Simulation summary

silver (Fm-3m, No. 225), vacancy-mediated Bi diffusion, substitutional on the Ag site, paired with V_Ag | r2SCAN | Bader charge of Bi (at the transition state): 0.19 e | magnetic moment of Bi (at the transition state): 0 μB | relaxation volume (at the transition state): 9.0 Å³ | shortest Bi-Ag distance (at the transition state): 2.93 Å
V_Ga near the Al2O3/(110)-oriented In0.5Ga0.5As interface, 9.1 Å toward the In0.5Ga0.5As interior from interface 2, at the lower (110) face of In0.5Ga0.5As against Al2O3, 4 As neighbour shell | HSE06 (remark: one site in one model; a metastable level; the defect moves or rebonds away from this site; this method missed its lab check) | transition level above valence band of In0.5Ga0.5As (+3/+2): 0.11 eV | transition level below conduction band of In0.5Ga0.5As (+3/+2): 0.41 eV | transition level above valence band of amorphous Al2O3 (+3/+2): 3.48 eV | transition level below conduction band of amorphous Al2O3 (+3/+2): 1.96 eV
decomposition of surface-bound SiH4 to surface-bound SiH3 and H on Si-terminated MnP-type RhSi(011) (b < a < c) bearing a Cl precoverage of 8.8 per nm², simulation cell of 1.58 nm² in the surface plane | r²SCAN+rVV10//rev-vdW-DF2 (remark: the same calculation in rev-vdW-DF2 missed its lab check on clean surfaces' barriers; any barrier to entering the layer is left out; the saddle is mainly another motion than the bond's breaking) | energy of the transition state relative to the gas-phase reactant: 0.06 eV
amorphous indium-zinc oxide (1:3 In:Zn), metal with a share of the trapped electrons at an O vacancy (charge 0) | HSE06 ΔSCF on r²SCAN geometries (remark: not checked against measurements; a learned potential made the glass; most sites may ionize in a larger cell; some sites include a lasting rearrangement of the glass) | core-level In 3d binding-energy shift (relative to its element's mean in the defect-free film, mean over 23 sites where that is In): -0.43 eV | core-level In 3d binding-energy shift (relative to its element's mean in the defect-free film, lowest of 23 sites where that is In): -0.96 eV | core-level In 3d binding-energy shift (relative to its element's mean in the defect-free film, highest of 23 sites where that is In): 0.10 eV | scatter (1σ) of the core-level In 3d binding-energy shift (over 23 sites where that is In): 0.27 eV | core-level In 3d binding-energy shift (relative to its element's mean in the defect-free film, mean over the 3 sites where it's bonded to 3 O): -0.55 eV | core-level In 3d binding-energy shift (relative to its element's mean in the defect-free film, mean over the 15 sites where it's bonded to 4 O): -0.42 eV